Calculated properties

compound & space group & system & method & remark & result \\
\hline
vapor-phase oxidative addition (OA) step Pt(CH$_3$)$_2$(CO) + SiH$_4$ → PtH(SiH$_3$)(CH$_3$)$_2$(CO) & - & - & ωB97X-D3(BJ) & the bond is only partly broken in the product & Si–H distance in the product (broken bond) 1.71 angstrom; Mayer bond index for the cleaved Si-H bond in the product 0.49; Pt-Si distance in the product (new bond) 2.41 angstrom; Pt-Si Mayer BO (bond formed, product) 0.65; Pt-H distance in the product (new bond) 1.67 angstrom; Pt-H Mayer BO (bond formed, product) 0.46 \\
HfO2 & Pca21 & C on O's site next to F on O's site, in its lowest form at each charge & HSE06 hybrid DFT & not checked against measurements & shift of the defect formation energy on -1.5% hydrostatic volume change, q = -1, Fermi level pinned at the valence band maximum 156 meV; shift of the defect formation energy on +1.5% hydrostatic volume change, q = -1, Fermi level pinned at the valence band maximum -146 meV; ΔE$_{form}$ (-2% biaxial strain, (001) plane, q = -1, E$_F$ at VBM) 202 meV; ΔE$_{form}$ (+2% biaxial strain, (001) plane, q = -1, E$_F$ at VBM) -194 meV; ΔE$_f$ (q = -1, E$_F$ = E$_{VBM}$) at -1% strain under uniaxial stress along [100] 3 meV; ΔE$_f$ (q = -1, E$_F$ = E$_{VBM}$) at +1% strain under uniaxial stress along [100] 1 meV \\
CaF$_2$ & #225 & decohesion between adjacent (211) planes, fluorite-type structure, cut between atomic planes 1.11 Å apart, with Ca and F outermost on both sides & r2SCAN meta-GGA & on a k-mesh that may miss the band edges & theoretical bandgap at a rigid opening displacement of 0.15 Å 7.98 eV; theoretical bandgap at a rigid opening displacement of 0.3 Å 7.80 eV; theoretical bandgap at a rigid opening displacement of 0.45 Å 7.55 eV; theoretical bandgap at a rigid opening displacement of 0.6 Å 7.27 eV; theoretical bandgap at a rigid opening displacement of 0.8 Å 6.88 eV; theoretical bandgap at a rigid opening displacement of 1.05 Å 6.39 eV \\
gas-phase dissociative electron attachment e⁻ + Ir(MeCp)(C2H4)2 → Ir(C2H4)2 + MeCp⁻ & - & - & r²SCAN-D4//ωB97X-D3(BJ) & not checked against measurements & thermochemical reaction threshold ΔE(0 K) 2.04 eV \\
Ir(111) with 3.9 Cl per nm² on its terrace & - & etch step *IrCl2 + *Cl → IrCl3(g) (the Ir is an adatom, and takes Cl from the terrace), 1.02 nm² cell & r²SCAN+rVV10 & the open-shell product is less sure & zero-point contribution to ΔE$_{rxn}$ to the separated products -0.02 eV \\
SiN* → N* + Si* on Si-terminated PtSi(011) (b < a < c setting) & - & - & optB88-vdW//rev-vdW-DF2 & not checked against measurements; the surface itself rearranges & reaction energy for separately adsorbed reactants and products 1.06 eV \\
isolated neutral He–Cl diatomic system & - & lowest electronic state found, classical scattering by the repulsive part of the potential, by centre-of-mass energy & scalar-relativistic MP2 & not checked against measurements & momentum-transport cross section for collisions at 100 eV 1.12 Å²; momentum-transport cross section for collisions at 300 eV 0.536 Å²; momentum-transport cross section for collisions at 1000 eV 0.178 Å²; momentum-transport cross section for collisions at 3000 eV 0.0514 Å² \\
Pt(MeCp)Me3 adsorbed on TiN(111), with a full layer of NH in the places of the next N & - & coverage 1.08 per nm², intact & rev-vdW-DF2 & not checked against measurements; an idealized termination & adsorption energy (negative if bound) -0.62 eV \\
interstitial H in amorphous InGaZnO4 & - & mean over O sites bonded to 3 In & r2SCAN meta-GGA & a learned potential made the glass; not checked against measurements & energy relative to the mean O site, charge state +1 -0.29 eV \\
reaction Al(CH3CH(CH2)CH3)3(g) + CoCp(CO)2(g) → CoAl(s) + CpH(g) + CH3CH(CH3)CH3(g) + 2 CH3C(CH2)CH3(g) + 2 CO(g) & - & - & optB88-vdW//rev-vdW-DF2 & this method missed its lab check, putting depositions too far uphill & E$_{elec}$(products) − E$_{elec}$(reactants) 1.31 eV; ΔG at 200 °C with each gas at 1 bar -1.75 eV; ΔG at 300 °C with each gas at 1 bar -2.34 eV; ΔG at 400 °C with each gas at 1 bar -2.91 eV \\
SiCl adlayer on the Si-terminated Mo$_3$Si(110) surface & - & 1.35 nm² cell & rev-vdW-DF2 & - & WF at 9.6 per nm² 5.38 eV; mean Bader charge per adsorbate at 9.6 per nm² -0.07 e; WF at 11.8 per nm² 5.62 eV; mean Bader charge per adsorbate at 11.8 per nm² -0.08 e \\
gaseous Bi(NMe2)3⁻ & - & doublet, anion of: tris(dimethylamido)bismuth & ωB97X-D3(BJ) & - & distance from the Bi centre to the nearest ligand N atom 2.179 angstrom; max. central atom-ligand distance d(Bi-N) 2.338 angstrom; smallest angle between two Bi–N bonds at the same Bi atom 83 °; widest N–Bi–N angle 156 ° \\
BN & #216 & 1/2[1-10](111) slip, in the shuffle set, with 2×10²⁰ free holes per cm³ & HSE06 on r²SCAN geometries & not checked against measurements & unstable stacking fault energy γ$_{usf}$ with relaxation only normal to the slip plane 7730 mJ/m² \\
MoO$_2$Cl$_2$ on the Ge(100)-(2×1):Cl surface, one Cl on every dimer atom & - & coverage 0.78 per nm², intact & rev-vdW-DF2//r²SCAN+rVV10 & not checked against measurements & adsorption energy (negative if bound) -0.31 eV \\
short-circuited SrRuO$_3$/PbTiO$_3$/SrRuO$_3$ (001) capacitor with a tetragonal P4mm film and SrO-terminated electrodes & - & 17 cation planes thick, ending in TiO2, cubic perovskite SrRuO3 strained to fit the film, abrupt single-domain model, with Al in place of all the outermost cations at its top interface, polarized toward the top interface & HSE06 band edges on the r²SCAN+rVV10 line-up & this method missed its lab check; carriers spilled into the film in r2SCAN+rVV10, so barriers and fields reflect a pinned band edge, not the interface & conduction-band offset from the electrode Fermi level (P away from the interface) 2.57 eV; electron barrier Φ$_e$ at the interface with positive bound polarization charge 1.58 eV; E$_F$ − E$_V$ at the interface that the polarisation points away from 0.33 eV; hole barrier height for polarization directed toward the interface 1.32 eV \\
the gas-phase ligand exchange IrF6 + SiH2Cl2 → IrClF5 + SiH2ClF & - & - & ωB97X-D3(BJ) & - & Ir-Cl distance (new bond, first product) 2.19 angstrom; Mayer bond order (MBO) of the newly formed Ir–Cl bond in the first product 1.17; Hirshfeld atomic charge of iridium in product 1 0.78 e; distance between the newly bonded Si and F atoms in the second product 1.59 angstrom; Mayer bond order (MBO) of the newly formed Si–F bond in the second product 1.11; Hirshfeld charge of the silicon atom in the second product 0.44 e \\